DFT results

According to DFT (r2SCAN), H substituting for O (H_O) in amorphous In₂O₃ simulated with 150-atom cells (remark: a learned potential made the glass; not checked against measurements; in r2SCAN it would probably ionise first at most sites) has a standard deviation over sites of the lowest single-hop barrier (charge +1, H moves among the metals) of 0.51 eV.